First-principles data

At the PET-OMat-S (machine-learned potential) level, A15 V3Pb in Pm-3n shows a lowest optical phonon at the zone centre (negative if imaginary) of 65.85 cm⁻¹. At the hybrid DFT (HSE06) level, CrMnPt4Al2 in P4/mmm (on the lattice of CrMnRh4Al2) shows a calculated band gap of 0.00 eV.